Simulation summary

GaScN2 in No. 156, (0001) biaxial strain, ε = -1% by PBE → theoretical band gap 2.39 eV